1. Sn2AsPS6 [R3]: LAK hole mass (harmonic mean over directions) 0.825 m_e
2. Pt2BrCl5I2 [Cm]: r²SCAN+D3(BJ) (remark: doubtful) hole mass (harmonic mean over directions) 2.015 m_e, shear modulus (Hill average) 11.95 GPa, Young's modulus (Hill average) 31.34 GPa, highest zone-centre vibration of the computed cell 328.8 cm⁻¹, energy of mixing from PtCl3I and PtBr3I in the C2/m structure -6.132 meV/atom, Poisson's ratio (Hill average) 0.311
3. KLaGe2O6 [Imm2]: BEEF-vdW (remark: doubtful) hole mass (harmonic mean over directions) 1.379 m_e
4. Cs2TaNbO6 (cesium tantalum niobium oxide) [Imm2]: AM05 hole mass (harmonic mean over directions) 3.944 m_e
5. SrNb2O6 [Pbam]: DFT-r2SCAN (remark: doubtful) hole mass (harmonic mean over directions) 1.702 m_e
6. SnPb4SeTe4 [C2/m]: DFT-PBEsol (remark: doubtful: the gap is so narrow that the bands may be inverted) hole mass (harmonic mean over directions) 0.091 m_e
7. Cs2TlVSe4 (cesium thallium vanadium selenide) [I-42m]: mBEEF (remark: doubtful) hole mass (harmonic mean over directions) 1.504 m_e
8. ordered Al0.8Ga0.2As [Imm2]: DFT-r2SCAN hole mass (harmonic mean over directions) 0.240 m_e
9. Rb3K2AgSb2 (rubidium potassium silver antimonide) [R-3m]: r²SCAN+SOC hole mass (harmonic mean over directions) 0.956 m_e
10. Ba2SrPbTe3S [Pm]: DFT-r2SCAN (remark: doubtful) hole mass (harmonic mean over directions) 0.649 m_e
11. Mg6SnS8 (magnesium tin sulfide) [Fm-3m]: DFT-r2SCAN hole mass (harmonic mean over directions) 0.799 m_e
12. BiSbTe2Br2 [Pm]: rVV10 hole mass (harmonic mean over directions) 0.726 m_e, shear modulus (Hill average) 13.77 GPa, Young's modulus (Hill average) 35.17 GPa, Poisson's ratio (Hill average) 0.277